- a-SiO2 with 4.1 F/nm², (dimethylamino)trimethylsilane adsorbed, 1.45 nm² cell: r²SCAN+rVV10 (remark: one patch of a glass that a learned potential made; the slab has a lower form) shortest distance from the molecule's H to the surface's O 2.51 Å, total Bader charge of the adsorbed molecule 0.04 e
- gas-phase dissociative ionization e⁻ + SiMeF → SiF⁺ + CH3 + 2 e⁻: PBE0-D3(BJ)//ωB97X-D3(BJ) (remark: not checked against measurements) Eth (thermochemical, 0 K) 10.65 eV
- gas-phase reaction HfCl4 + cyclo[NHSiH2NHSiH2] → Hf(cyclo[NSiH2NHSiH2])Cl3 + HCl, second reactant: a molecular model of a silazane ring of two Si; surface modeled: silicon nitride: CCSD(T)//ωB97X-D3(BJ) (remark: not checked against measurements; the saddle lies below the separated products; a structure keeps a stray imaginary mode; its basis overbinds saddles with such heavy atoms, so the barrier is probably too low) enthalpic barrier at 298 K from infinitely separated reactants along the singlet reaction path 38.6 kJ/mol
- gaseous SiF3(O2CH)⁻, doublet, anion of: trifluoro(formato)silane: ωB97X-D3(BJ) min. Si-F distance (centre to ligand) 1.626 Å, longest Si(center)–F(ligand) distance 1.654 Å, min. Si-O distance (centre to ligand) 1.716 Å, longest Si(center)–O(ligand) distance 1.813 Å, smallest F–Si–F valence angle 94 °, widest angle at silicon between two Si–F bonds 110 °